First-principles data

## low-density non-crystalline InGaZnO<sub>4</sub> (mass density 4.75 g/cm³), Zn atom (bonded to 4 O; to 5 O without the defect; 2.60 Å from the defect) at an O vacancy holding two H (charge +2; as one H on metal and a hydroxyl; the missing O was bonded to 2 In, 1 Ga and 1 Zn; nearest metals Ga at 1.9 Å, In at 2.2 Å, In at 2.6 Å, Zn at 2.6 Å and Zn at 3.5 Å)
HSE06 on r²SCAN geometries results
remark: such values missed their lab check; a learned potential made the glass
C_Q(⁶⁷Zn): -47.0 MHz

## amorphous gallium zinc oxide with an atomic Ga:Zn ratio of 1:2, Zn atom (bonded to 4 O; 2.84 Å from the defect) at interstitial H (charge -1; as H on metal; nearest metals Zn at 1.6 Å, Zn at 1.8 Å, Zn at 2.8 Å, Zn at 3.2 Å and Ga at 3.3 Å)
DFT-r2SCAN results
remark: such values missed their lab check; a learned potential made the glass; usually not the lowest form at this charge; includes a lasting rearrangement of the glass
C_Q(⁶⁷Zn): 16.3 MHz
asymmetry η<sub>Q</sub> of the quadrupole coupling tensor: 0.31

## a-In–Ga–Zn–O with cation ratio In:Ga:Zn = 5:1:6, Zn atom (bonded to 4 O; 2.36 Å from the defect) at interstitial H (charge -1; as a hydroxyl; nearest metals Zn at 2.4 Å, Zn at 2.5 Å, In at 2.6 Å, In at 2.6 Å and In at 3.1 Å)
DFT-r2SCAN results
remark: such values missed their lab check; a learned potential made the glass; it may ionize in a larger cell; metals trap two of the electrons, and in HSE06 such forms are almost never as stable as charge +1; includes a lasting rearrangement of the glass
C_Q(⁶⁷Zn): -27.6 MHz
asymmetry η<sub>Q</sub> of the quadrupole coupling tensor: 0.50

## a-In–Ga–Zn–O with cation ratio In:Ga:Zn = 2:1:3, Zn atom (bonded to 4 O; 3.42 Å from the defect) at interstitial H (charge -1; as H on metal; nearest metals Zn at 1.6 Å, Zn at 1.9 Å, Zn at 2.1 Å, Zn at 2.3 Å and Zn at 3.0 Å)
HSE06 on r²SCAN geometries results
remark: such values missed their lab check; a learned potential made the glass; usually not the lowest form at this charge
C_Q(⁶⁷Zn): -16.2 MHz

## a-In–Ga–Zn–O with cation ratio In:Ga:Zn = 4:1:1, Zn atom (bonded to 4 O; to 3 O without the defect; 3.58 Å from the defect) at interstitial H (charge -1; as H on metal; nearest metals In at 1.8 Å, In at 1.9 Å, Zn at 3.1 Å, In at 3.3 Å and Ga at 3.3 Å)
DFT-r2SCAN results
remark: such values missed their lab check; a learned potential made the glass; usually not the lowest form at this charge
C_Q(⁶⁷Zn): -17.5 MHz
asymmetry η<sub>Q</sub> of the quadrupole coupling tensor: 0.24

## a-In–Ga–Zn–O with cation ratio In:Ga:Zn = 4:2:3, Zn atom (bonded to 4 O at 1.89 to 2.03 Å), defect-free, melt-quenched sample 6
HSE06 on r²SCAN geometries results
remark: such values missed their lab check; a learned potential made the glass
C_Q(⁶⁷Zn): 25.2 MHz

## a-In–Ga–Zn–O with cation ratio In:Ga:Zn = 1:1:4, Zn atom (bonded to 4 O; 3.69 Å from the defect) at interstitial H (charge +1; as a hydroxyl; nearest metals Zn at 2.3 Å, Zn at 2.4 Å, Zn at 2.4 Å, Zn at 2.6 Å and Zn at 2.7 Å)
DFT-r2SCAN results
remark: such values missed their lab check; a learned potential made the glass; includes a lasting rearrangement of the glass
C_Q(⁶⁷Zn): -31.9 MHz
asymmetry η<sub>Q</sub> of the quadrupole coupling tensor: 0.58

## amorphous indium zinc oxide with an atomic In:Zn ratio of 1:2, Zn atom (bonded to 4 O; 3.43 Å from the defect) at interstitial H (charge -1; as H on metal; nearest metals Zn at 1.6 Å, Zn at 1.8 Å, Zn at 2.3 Å, Zn at 3.1 Å and In at 3.3 Å)
DFT-r2SCAN results
remark: such values missed their lab check; a learned potential made the glass; usually not the lowest form at this charge; includes a lasting rearrangement of the glass
C_Q(⁶⁷Zn): 12.1 MHz
asymmetry η<sub>Q</sub> of the quadrupole coupling tensor: 0.80